First-principles data

ScCdNi4 (F-43m) by HSE06 => density of states within about 0.2 eV of the Fermi level 0.444 states/eV per atom
Sr2CaInC (P4/mmm) by PBEsol => density of states within about 0.2 eV of the Fermi level 1.779 states/eV per atom, elastic constant C11 34.80 GPa, elastic constant C12 36.72 GPa, elastic constant C13 24.82 GPa, elastic constant C33 64.51 GPa, elastic constant C44 18.64 GPa
Sc-Ni-Zn compound Sc<sub>3</sub>NiZn<sub>2</sub> (P4/mmm, tetragonal) by optB88-vdW => density of states within about 0.2 eV of the Fermi level 0.799 states/eV per atom
Ni-Au-Ag compound NiAuAg<sub>2</sub> (R3m, rhombohedral) by PBEsol => density of states within about 0.2 eV of the Fermi level 0.624 states/eV per atom, mean Fermi velocity 5.014 10⁵ m/s, spin polarisation near the Fermi level -32.12 %, largest spin moment on one atom 0.302 μB
ordered ZnSe<sub>0.25</sub>Te<sub>0.75</sub> (P4/mmm, tetragonal) by PBEsol+SOC => density of states within about 0.2 eV of the Fermi level 0.434 states/eV per atom
scandium yttrium phosphide ScY<sub>2</sub>P (R-3m, rhombohedral) by optB88-vdW => density of states within about 0.2 eV of the Fermi level 1.566 states/eV per atom, mean Fermi velocity 1.608 10⁵ m/s
Mo-Pt compound MoPt<sub>4</sub> (I4/m, tetragonal) by SCAN => density of states within about 0.2 eV of the Fermi level 0.929 states/eV per atom
Hf4Mn (I4/m), on the lattice of Ta4Mn by vdW-DF-cx => density of states within about 0.2 eV of the Fermi level 0.919 states/eV per atom
Hf-Ir-Sn compound HfIrSn (F-43m, cubic) by PBEsol => density of states within about 0.2 eV of the Fermi level 1.312 states/eV per atom, mean Fermi velocity 2.629 10⁵ m/s, shear modulus (Hill average) 47.77 GPa, Young's modulus (Hill average) 130.4 GPa, elastic constant C11 235.3 GPa, elastic constant C12 123.7 GPa
zirconium aluminum carbide Zr<sub>2</sub>AlC (R3m, rhombohedral) by WC => density of states within about 0.2 eV of the Fermi level 0.371 states/eV per atom, mean Fermi velocity 4.480 10⁵ m/s
Ba-Zn-Ga compound BaZnGa (C2/m, monoclinic) by PBEsol => density of states within about 0.2 eV of the Fermi level 0.700 states/eV per atom, shear modulus (Hill average) 17.62 GPa, Young's modulus (Hill average) 45.15 GPa, Drude plasma energy (mean over directions) 3.849 eV, resistivity times mean free path, ρλ (mean over directions) 15.06 10⁻¹⁶ Ω m², Poisson's ratio (Hill average) 0.281
Ba-La-Co compound BaLa<sub>2</sub>Co (R3m, rhombohedral) by rev-vdW-DF2 => density of states within about 0.2 eV of the Fermi level 0.988 states/eV per atom, mean Fermi velocity 2.819 10⁵ m/s
Ag-Sn compound AgSn<sub>2</sub> (Fm-3m, cubic), +0.8% equibiaxial strain in (111) by MS-B86bl (remark: doubtful) => density of states within about 0.2 eV of the Fermi level 0.502 states/eV per atom, mean Fermi velocity 10.47 10⁵ m/s
titanium niobium tin carbide TiNbSnC (P6<sub>3</sub>mc, hexagonal) by r²SCAN => density of states within about 0.2 eV of the Fermi level 0.539 states/eV per atom
L12 Fe<sub>3</sub>Pt (Pm-3m, cubic), -1.2% equibiaxial strain in (110) by LDA (VWN) => density of states within about 0.2 eV of the Fermi level 1.218 states/eV per atom, mean Fermi velocity 2.909 10⁵ m/s, spin polarisation near the Fermi level -48.34 %, largest spin moment on one atom 2.671 μB; vs measured: unstrained Fe3Pt (Cu3Au type, Pm-3m): ordered moment 2.7 μB (for Fe, 4.2 K, atomically ordered)
Ti-Ru-Co-Al compound Ti<sub>3</sub>Ru<sub>2</sub>CoAl<sub>3</sub> (P-62m, hexagonal) by r²SCAN => density of states within about 0.2 eV of the Fermi level 0.642 states/eV per atom